Computed values

## triclinic Sn<sub>4</sub>S<sub>7</sub>O in P1, No. 1
PBEsol results
lowest zone-centre optic mode frequency (negative when imaginary): 36.85 1/cm
average ε<sub>∞</sub>: 6.090
polarization-averaged long-wavelength refractive index: 2.468

## tetragonal HfSi<sub>3</sub>C<sub>4</sub> in P-4m2, No. 115
r²SCAN results
lowest zone-centre optic mode frequency (negative when imaginary): 128.3 1/cm

## monoclinic Ag<sub>3</sub>Al<sub>5</sub> in P2/m, No. 10
PBEsol results
density of states within about 0.2 eV of the Fermi energy: 0.309 states/eV per atom
arithmetic mean of the Voigt and Reuss shear moduli: 38.66 GPa
polycrystalline Young's modulus (Hill): 102.5 GPa
Poisson's ratio (Hill): 0.325
polycrystalline longitudinal sound velocity: 5.053 km/s
aggregate shear-wave velocity V<sub>S</sub>: 2.572 km/s

## hexagonal aluminium diboride in P6/mmm, No. 191, [0001] axis strained uniaxially by +1%
r²SCAN results
mean lateral strain ε<sub>lat</sub>: -0.004 %